Compound & Space group & System & Functional & Cell volume per atom [Å^3/atom] \\
\hline
half-Heusler ScNiBi & - & - & WC & 19.6 \\
Li₅TaO₅ & C2/m, No. 12 & -0.75% strain applied along the [100] axis & PET-MAD-S 1.6 (machine-learned potential) & 9.6 \\